r2SCAN+rVV10 run on cubic AcCrO₃ (space group Pm3̄m, no. 221) finished: crystal density = 9.00 g/cm3, signed distance to the hull of all other phases (positive above) = -188 meV atom⁻¹, cohesive energy = 6.49 eV per atom
r2SCAN meta-GGA run on tetragonal Sr₂PmAlO₅ (space group P4mm, no. 99) finished: crystal density = 5.86 g/cm3, signed distance to the hull of all other phases (positive above) = 4 meV atom⁻¹